Crystal	System	Method	Remark	Result
amorphous HfO2 with 6.7 OH per nm²	reaction O-H* + GaCl3 → O-GaCl2* + HCl at a full inhibitor layer of aniline (bound by aniline + OH* → C6H6N* + H2O; 4.2 per nm²), less one molecule per cell,, 1.19 nm² cell, gas at 10 Pa	transition-state theory on HSE06-D3(BJ)//r2SCAN+rVV10	not checked against measurements; one patch of a glass that a learned potential made; with estimated vibrations	base-10 logarithm of the per-site net rate in s⁻¹ at 150 °C, assuming no competing reactions 4.3; base-10 logarithm of the per-site net rate in s⁻¹ at 250 °C, assuming no competing reactions 4.2; base-10 logarithm of the per-site net rate in s⁻¹ at 350 °C, assuming no competing reactions 4.1
(101) surface of α-cristobalite SiO2 with 4.9 Si–H bonds per nm²	Mo(CO)6 adsorbed, slab cell with a surface area of 1.63 nm²	r2SCAN+rVV10	-	shortest oxygen–silicon distance, from the molecule to the surface 3.43 Å; Q_Bader(adsorbate) -0.02 e
TiN (100), bare	reaction Cu(dmap)2 → C10H23CuN2O2* + H* (by C-H scission, with the H going to the surface's N; Cu(dmap)2 = bis(1-dimethylamino-2-propoxo)copper), slab cell with a surface area of 1.78 nm²	r2SCAN+rVV10	-	dTS(H–N) of the bond formed in the reaction 1.20 Å; C–H separation at the saddle point for the bond that breaks 1.57 Å; TS imaginary frequency (lower bound) 879 cm^-1
bare W(110)	reaction AlMe2(OiPr) → AlMe(OiPr)* + Me* (AlMe2(OiPr) = isopropoxodimethylaluminium) at a full inhibitor layer of aniline (bound by aniline → C6H6N* + ½ H2; 2.7 per nm²), 1.48 nm² cell	r2SCAN+rVV10	not checked against measurements; an unconfirmed saddle; the inhibitors move aside, over an unknown barrier; the top may be a constrained point on the way into the layer	ETS relative to the separated reactants -0.24 eV; Ea from the adsorbed state 1.11 eV; increase in TS energy caused by the inhibitor, relative to the uninhibited surface, each at its best site 2.74 eV